## aqueous cleavage of the Si-O bond of SiF-O at a corner of the cube Si8O12, whose other corners bear H (a cluster model of SiO2) by water (helped by H3PO4), 3 further explicit waters, etchant at 1 mol/L, associative path
ωB97M-V/SMD//B3LYP-D4 results
remark: this method missed its lab check
gas-phase electronic part of the Gibbs energy barrier at 25 °C: -4.6 kJ/mol
continuum solvation part of the Gibbs energy barrier at 25 °C: 20.1 kJ/mol
zero-point part of the Gibbs energy barrier at 25 °C: -1.7 kJ/mol
thermal enthalpy part of the Gibbs energy barrier at 25 °C: -3.7 kJ/mol
entropic (-TΔS) part of the Gibbs energy barrier at 25 °C: 66.5 kJ/mol

## the aqueous cleavage of the Ge-Si bond of GeH2(SiH3)-SiH3 (a cluster model of SiGe) by F⁻, 2 further explicit waters, etchant at 1 mol/L, direct path with no adduct
LC-ωPBE-D3(BJ)/SMD//B3LYP-D4 results
remark: this method missed its lab check; the change with temperature is unreliable; ωB97M-V's barriers for Ge and SiGe are far above those from measured etch rates
log10 of the Eyring rate per bond in s⁻¹ (80 °C, 1 mol/L of etchant): -13.8

## reaction Al(N(CH3)2)I* → AlI* + N(CH3)2* on Al/Cu-terminated θ-CuAl2(101)
optB88-vdW//rev-vdW-DF2 results
remark: this method puts whole depositions too far uphill
reaction energy (each species adsorbed separately): 0.24 eV

## a-InGaZnO4 with OH (reconstructed), recoil ejection of Ga from the surface, kick along the outward normal to the Ga atom, which has 4 Ga-O bonds to the surface and lies 1.74 Å below the highest atom, 1.16 nm² cell at 0 K
r2SCAN+rVV10 on r2SCAN geometries results
remark: not checked against measurements; a learned potential made the glass
frozen-atom removal energy (to take neutral Ga far away with every atom frozen): 11.73 eV

## bare Ru(10-10), ordered monolayer of the thiol C8H18S (R-SH → RS* + ½ H2, R = octyl)
optB88-vdW on rev-vdW-DF2 geometries results
remark: not checked against measurements; a small difference, which magnifies errors
reaction energy per added molecule (on going from 3.49 to 4.36 per nm², negative if favourable): -3.3 eV

## monoclinic ZrO2 (space group P21/c), chlorine–scandium complex (Cl_O–Sc_Zr), charge 0, on the O site with 3 Zr at 2.05 to 2.16 Å, atom: O with 3 Zr at 2.15 to 2.26 Å and 1 Sc at 2.20 Å, 2.2 Å from the defect
PBEsol ΔSCF on r2SCAN geometries results
remark: such values missed their lab check
core-level O 1s binding-energy shift (relative to the same site in the perfect crystal): -0.30 eV
core-level O 1s binding-energy shift (relative to the mean over O's sites in the perfect crystal): -0.08 eV

## gaseous SH(OiPr), name: hydrido(isopropoxo)sulfur
G0W0@ωB97X-D3(BJ)//ωB97X-D3(BJ) results
remark: not checked against measurements
binding energy of occupied level 13 (counted from the highest, with levels of like energy grouped): 22.3 eV
binding energy of occupied level 14 (counted from the highest, with levels of like energy grouped): 22.8 eV
binding energy of occupied level 15 (counted from the highest, with levels of like energy grouped): 25.3 eV
binding energy of occupied level 16 (counted from the highest, with levels of like energy grouped): 32.0 eV

## wurtzite BeO, iridium substitutional on beryllium
DFT (r2SCAN) results
remark: this charge state isn't settled
Bader charge of the Ir atom (defect charge 0): 0.93 e

## decomposition of adsorbed SiH2I2 to adsorbed SiH2I and adsorbed I on silicon-terminated tetragonal WSi2(112) with 5.6 preadsorbed iodine atoms per square nanometer, 1.24 nm² cell
r2SCAN+rVV10//rev-vdW-DF2 results
remark: the same calculation in rev-vdW-DF2 missed its lab check on clean surfaces' barriers; the surface itself rearranges; the layer rearranges into a higher form than its reference, and a lower one may exist; an adsorbed state may be short-lived; the layer has a lower arrangement that the search missed; may include a further rebuilding of the surface
reverse activation barrier from the separately adsorbed products: 1.19 eV

## Ta(CH3)3Cl2 on TaSi2(10-12) with Si termination and an H precoverage of 13.8 per nm², 1.53 nm² cell
RPBE//rev-vdW-DF2 results
remark: the same calculation in rev-vdW-DF2 missed its lab check on clean surfaces
adsorption energy (negative if bound): 0.37 eV

## surface step Rh(acac)(CO)2* → Rh(acac)(CO)* + CO* on Si-precovered Rh(211) (4.5 Si/nm²), 1.78 nm² cell, acac: acetylacetonate
rev-vdW-DF2 results
Rh-C distance in the transition state (breaking bond): 2.30 Å
magnitude of the transition state's imaginary frequency (rigid slab): 120 cm-1
net Bader charge on the adsorbate in the transition state: -1.89 e
zero-point correction to the forward barrier: -0.03 eV

## the reaction Zr(CH3)2Cp2(g) + 2 SiH4(g) → ZrSi2(s) + 6 C2H4(g)
r2SCAN+rVV10//rev-vdW-DF2 results
remark: this method missed its lab check, putting depositions too far uphill
electronic reaction energy: 1.14 eV
reaction free energy with each gas at 1 bar (200 °C): -0.79 eV
reaction free energy with each gas at 1 bar (300 °C): -1.27 eV
reaction free energy with each gas at 1 bar (400 °C): -1.73 eV